Simulation summary

At the DFT (r2SCAN) level, an O interstitial defect near the Al2SiO5–GaN(0001) interface (3.1 Å into the amorphous Al2SiO5 from interface 2, the N face, (000-1), of GaN against Al2SiO5, bonded to 1 Al + 1 O at charge +1, bonded to 1 Al + 1 Si at charge -2) (remark: one site in one model; a metastable level in HSE06; the defect moves or rebonds away from this site; the same calculation in HSE06 missed its lab check) shows a 0/-1 trap level above the GaN valence band edge of 1.37 eV.
According to DFT (r2SCAN), Re interstitial in a-W2C (starting positions at the largest voids, after relaxation, mean over sites) (remark: this method missed its lab check; a learned potential made the glass; an estimate, as the glass settled further at some sites; the glass settled further at some sites; other atoms move most in some hops; single hops understate the barrier to diffusion) has a transition-state solution energy for the easiest hop, relative to bulk rhenium of 2.84 eV.
According to DFT (r2SCAN), antipolar orthorhombic (Pbca) HfO2 with Y on 6.25% of the cation sites and Ta on 6.25% of the cation sites (clamped to the polar phase's (001) plane at +2% biaxial strain, in its own lowest orientation, one quasi-random Hf28Y2Ta2O64 cell) (remark: not checked against measurements) has a minimum pseudocubic lattice parameter of 4.942 Å, a pseudocubic lattice parameter bpc, with apc ≤ bpc ≤ cpc of 5.143 Å and a longest pseudocubic lattice parameter of 5.360 Å.
At the DD-PBE0 on HSE06 geometries level, Ga on P's site in zinc-blende InP (space group F-43m) (charge 0, spin 1, about C3v symmetry, nucleus: In with 3 P at 2.54 to 2.57 Å and 1 Ga at 2.69 Å, 2.69 Å from the atom with the most spin, mean of 3 alike) (remark: the ground state is unsure) shows a net unpaired spin inside the atomic Voronoi polyhedron of 0.170 electrons.